Calculated properties

According to r²SCAN+U, MgNiGe2O6 in R3 has a lowest optical vibration at Γ of 193 cm⁻¹.

According to r2SCAN meta-GGA, strontium bismuth oxide (Sr2Bi2O5) in P21/m has a volume of 19 Å³/atom.